First-principles data

formula, system, theory, remark, result
reaction Rh(EtCp)(cod)* → Rh(cyclo[CH2CH2CHCHCH2CHCHCH])(EtCp)* + H* on Rh(111) precovered with 10.2 H per nm², "1.57 nm² cell, cod: 1,5-cyclooctadiene", harmonic transition-state theory on rev-vdW-DF2, "this method missed its lab check on clean surfaces' barriers; may be too fast, as any rise to the separated fragments isn't counted", log₁₀ of the forward rate constant kf (s⁻¹) at 200 °C 8.2; log₁₀ of the forward rate constant kf (s⁻¹) at 300 °C 9.0; log₁₀ of the forward rate constant kf (s⁻¹) at 400 °C 9.5
"loss of one O atom from adsorbed CHCHO to the Ir(100) surface, leaving C2H2* and O*", -, harmonic transition-state theory on RPBE//rev-vdW-DF2, -, "log₁₀ of the forward rate constant kf (s⁻¹) at 200 °C 3.8; log₁₀ of the forward rate constant kf (s⁻¹) at 300 °C 5.4; log₁₀ of the forward rate constant kf (s⁻¹) at 400 °C 6.5; log10(k_rev/s⁻¹) at 300 °C, per site at unit coverages 0.8"